Crystal, Space group, Case, experimental value, Functional, Remark, Work function [eV]
anti-CdI2-type Ta₂C(101̄0) surface, -, 10.7 Å slab, -, PBEsol, -, 3.70
Hf₂PtNiGe₂(112̄0) surface, "R3m, No. 160", 6.3 Å slab, -, PBE, -, 4.23
BeOs₂Si, -, "(110)-oriented film, ca. 8 Å thick, in the ordered crystal's own setting, outermost Be sites occupied by Cd", -, vdW-DF-cx, -, 4.54
lautite (CuAsS), -, "(001) surface plane, 8.0 Å slab", -, PBEsol, -, 4.91
In2SbBi, -, "Sn substituting for Bi (site 2 of 3) in a sheet, 1 in 6", -, r2SCAN, doubtful, 4.83
Ti₃CN₂(101̄0) surface, "P3̄m1, No. 164", 5.2 Å slab, -, PBE, -, 3.81
face-centered tetragonal In(001) surface, -, 13.7 Å slab, In (I4/mmm): work function 4.1 eV (approximate), PBE, -, 3.92
Hf₅NbN₆(100) surface, "C2/m, No. 12", 9.5 Å slab, -, PBE, -, 3.08
Pd2SnGe, Pmn21, "(100) surface, 3.6 Å film", -, r2SCAN+rVV10, -, 4.59
MnFeNi(110) surface, "I4mm, No. 107", 3.5 Å slab, -, PBE, not the ground state, 4.39
Na₃Bi, -, "(101̄0)-oriented film, ≈9 Å thick, Na → K substitution at the outermost Na sites", -, MS2, -, 2.19
Ti₂AlAs(100) surface, "Imm2, No. 44", 5.1 Å slab, -, PBE, -, 3.68
NiCuAl₂(110) surface, "P4/mmm, No. 123", 6.2 Å slab, -, PBE, -, 4.64
MoPt, -, "(100)-oriented film, t_film ≈ 11 Å, surface ∥ parent {0001}_hex, Re replacing the outermost Mo", -, LDA, -, 5.67
B₂CTe, -, ultrathin sheet, -, PBE, doubtful, 2.99
RuIrNiCu(110) surface, "Pmm2, No. 25", 6.5 Å slab, -, PBEsol, -, 5.18
orthorhombic OsB2, Pmmn, "(100) surface, 4.3 Å film", -, PBEsol, -, 5.11
Li₃Mg₂(100) surface, "C2/m, No. 12", 21.6 Å slab, -, PBE+D3(BJ), -, 3.58
SrGa2H2, P-3m1, "(11-20) surface, 6.7 Å film", -, MS2, -, 3.55
TaRe, Cmmm, "(100) surface, 6.3 Å film", -, r2SCAN+SOC, -, 4.02
VNbO₄(100) surface, "I4̄m2, No. 119", 5.8 Å slab, -, PBEsol, -, 3.93
MnFePdNi(110) surface, "P4mm, No. 99", 5.7 Å slab, -, PBEsol, -, 4.61
Sn₂Si₂Ge₃C(010) surface, "Cm, No. 8", 5.8 Å slab, -, r2SCAN, -, 4.56
B2 YIr, Pm-3m, "(110) surface, 4.8 Å film", -, r2SCAN, -, 3.48